First-principles data

## LiSrP (space group P-6m2), +2.4% biaxial strain in the (11-20) plane
hybrid DFT (HSE06) results
computed minimum direct band gap: 1.720 eV
strain-induced change in total energy: 8.176 meV atom⁻¹
average in-plane normal stress (+ tensile, − compressive): 2.320 GPa

## K₂SiCl₆ (space group Fm3̄m, #225)
hybrid DFT (HSE06) results
computed minimum direct band gap: 4.625 eV

## MgPb₂S₂Se (space group I4/mmm, #139)
hybrid DFT (HSE06) results
computed minimum direct band gap: 1.683 eV

## Mg₃ZnO₄ (space group Pmmm, #47)
hybrid DFT (HSE06) results
computed minimum direct band gap: 5.341 eV